Al2 P1 Sb1 (11$\bar{2}$0) surface in R3m, No. 160, 8.3 Å thick layer by DFT-LDA → computed direct band gap 1.221 eV
Hg1 Se1 Te1 Zn1 (11$\bar{2}$0) surface in R3m, No. 160, 6.5 Å thick layer by revPBE → computed direct band gap 1.424 eV
alumina (11$\bar{2}$0) surface in R3m, No. 160, 7.6 Å thick layer by DFT-LDA → computed direct band gap 3.292 eV; vs experiment: bulk Al2O3 (α (sapphire), R-3c): band gap 8.8 eV
N3 Sc2 Y1 in Cmcm, No. 63 by r2SCAN meta-GGA → computed direct band gap 0.503 eV